Computed values

* PdGeSe4 [P2/m, no. 10]: r²SCAN+D3(BJ) shortest distance from Ge to its first shell of neighbours 2.510 Å, longest distance from Ge to its first shell of neighbours 2.555 Å
* La3Y3InGa2Ge3 [C2]: r²SCAN shortest distance from Ge to its first shell of neighbours 2.635 Å, longest distance from Ge to its first shell of neighbours 2.779 Å
* Sc2SiGeO7 [Cm, no. 8]: r²SCAN shortest distance from Ge to its first shell of neighbours 1.732 Å, longest distance from Ge to its first shell of neighbours 1.745 Å
* ordered Sr0.25Ca0.75Ge [Cm, no. 8]: r²SCAN shortest distance from Ge to its first shell of neighbours 2.582 Å, longest distance from Ge to its first shell of neighbours 2.613 Å